Calculated properties

| compound | space group | case | method | remark | result |
|---|---|---|---|---|---|
| Ag2Cu5 | R-3m, no. 166 | - | hybrid DFT (HSE06) | - | V/N 14 Å3/atom |
| Na2Se | Cmcm, no. 63 | fixed Ag2Se cell | MS-PBEl | doubtful | calculated band gap E_g 2.3 eV |
| Li2BaPH | Cmcm, no. 63 | - | HSEsol | - | calculated lowest direct bandgap 1.802 eV |
| ZrSc5AlAs2 | Amm2, no. 38 | - | DFT (r2SCAN) | - | ρ 4.360 g/cm³; mean nearest-neighbour distance 2.820 Å; lattice parameter a 3.985 Å; lattice constant b 12.98 Å; unit-cell parameter c 7.258 Å; average first-shell bond length around the Sc site 3.124 Å |
| Zr4NbC5 | I4/m, no. 87 | - | DFT (r2SCAN) | - | formation energy -1.0 eV atom⁻¹ |
| C4H9NO4Se | Pc, no. 7 | at 4 GPa | rVV10 | - | reciprocal of the direction-averaged inverse hole effective mass 1.433 m_0 |
| CaCuAs | I41md | - | PET-MAD-S 1.6 (machine-learned potential) | - | formation energy -0.9 eV atom⁻¹ |
| cubic Mg2Ge | - | - | DFT-PBEsol | - | V/N 21 Å3/atom |